Calculated properties

At the r²SCAN+rVV10 level, a silicon dopant on a germanium site (Si_Ge) in FeNi2GeO6 in R3 (site fraction 1/4) shows a spin polarisation near the Fermi level of 97.19 %, a net spin moment of the cell of 32 μB and a largest spin moment on one atom of 3.977 μB.

According to HISS+SOC, the (100) face of KCaBrI2 in P21/m (film thickness 17.5 Å) has a calculated band gap of 5.2 eV.